| Compound | Space group | System | Theory | Remark | Result |
|---|---|---|---|---|---|
| AlGa5Ni2Ru4 | I4mm, no. 107 | - | DFT-r2SCAN | - | V/N 13.0 Å³ per atom |
| AlGa3In2Sb6 | Pmm2, no. 25 | - | DFT-PBEsol | - | Debye temperature from elastic constants 231.5 K |
| Si4VW | P4/nmm, no. 129 | - | DFT-PBEsol | - | calculated VBM–CBM gap 0.00 eV |
| K2MgNa2P4Zn3 | Fmm2, no. 42 | uniaxially strained by +3% along [100] | DFT-HSE06 | - | V/N 22.1 Å³ per atom |
| AcKSe4Sn2 | I4/mmm, no. 139 | - | DFT-HSE06 | - | V/N 30.2 Å³ per atom |
| Al2VZr | I4/mmm, no. 139 | lattice fixed to that of TiVAl2 | MS2 | - | N(E) within ~0.2 eV of E_F 0.526 states/eV per atom; ⟨v_F⟩ 4.454 10⁵ m/s |
| FrGaO2 | I-42d, no. 122 | - | AM05 | - | conduction-band effective mass 0.27 m0 |
| Ga2InMg2Ru | C2/m, no. 12 | - | DFT-PBEsol | - | V/N 17.8 Å³ per atom |
| Au3InPd2 | P-6m2, no. 187 | - | DFT-PBEsol | - | second-order elastic constant C33 274.0 GPa; second-order elastic constant C44 47.88 GPa; isotropically averaged Drude plasma energy 6.458 eV; free-carrier plasma energy in the ab plane 6.756 eV; unscreened plasma frequency along c 5.816 eV; direction-averaged resistivity scaling figure of merit (ρ_0λ) 10.59 10⁻¹⁶ Ω m² |
| AlSe3TeTlZn | P1, no. 1 | biaxially strained by -1.5% in the (001) plane | DFT-r2SCAN | - | strain energy 2.486 meV/atom; mean in-plane stress σ_∥ (positive = tensile) -0.970 GPa |
| BaMg2S3 | Immm, no. 71 | - | PET-OMAD-S (machine-learned potential) | without LO-TO splitting | highest phonon wavenumber at q = 0 (without LO–TO splitting) 343 1/cm |
| TiGeO4 | Cmmm | - | DFT-HSE06 | - | calculated VBM–CBM gap 2.88 eV |
| AcO6ScSe | P312, no. 149 | - | DFT-HSE06 | - | calculated minimum direct band gap 4.004 eV |
| AgSn2Te3 | Immm, no. 71 | - | PET-MAD-S 1.6 (machine-learned potential) | - | lowest q = 0 optical phonon frequency ν_opt (minus sign if imaginary) 18.94 1/cm |
| AlBaGaTe4 | P-42m, no. 111 | - | DFT-PBEsol | doubtful | static dielectric constant ε_0 11.8 |
| TlAt | Fm-3m | - | DFT-HSE06 | without LO-TO splitting | highest phonon wavenumber at q = 0 (without LO–TO splitting) 38 1/cm |
| CaCu2P2 | P-3m1, no. 164 | - | DFT-r2SCAN | doubtful: two programs disagree under PBEsol | unit-cell parameter c 6.744 Å |
| B3In2N5 | I-4m2, no. 119 | under 2 GPa | DFT-r2SCAN | doubtful: two programs disagree under PBEsol | average electronic part of the relative permittivity 7.010; direction-averaged n(0) 2.647 |
| BaSnSr | F-43m, no. 216 | - | DFT-PBEsol | - | Poisson's ratio (Hill) 0.289; aggregate compressional wave velocity V_P 3.063 km/s; transverse wave speed c_T in a polycrystalline solid 1.669 km/s; Debye temperature from elastic constants 156.3 K |
| Al3CuNi2 | P-3m1, no. 164 | lattice fixed to that of Pd2CuAl3 | PBEsol+DMFT | - | maximum long-time d-shell magnetic moment in the paramagnetic phase 0.034 μB; largest equal-time local magnetic moment of any d shell 0.941 μB; quasiparticle mass renormalisation 1.136 |
| BO4Ta | F-43m, no. 216 | - | MACE-MPA-0 (machine-learned potential) | without LO-TO splitting | highest phonon wavenumber at q = 0 (without LO–TO splitting) 1023 1/cm |
| AlB2-type hafnium diboride | - | - | OFR2 | - | N(E) within ~0.2 eV of E_F 0.094 states/eV per atom |
| Mn2Nb3Ta | Fmm2, no. 42 | - | DFT-HSE06 | - | energy of mixing ΔE_mix (reference states: Nb2Mn and Ta2Mn, both in space group I4/mcm) -2.668 meV/atom; Poisson's ratio (Hill) 0.334; aggregate compressional wave velocity V_P 4.684 km/s; transverse wave speed c_T in a polycrystalline solid 2.337 km/s; Debye temperature from elastic constants 303.6 K |
| Zr4Ta4AgAu3 | I4mm | - | DFT-PBEsol | - | formation energy per atom -0.28 eV atom⁻¹ |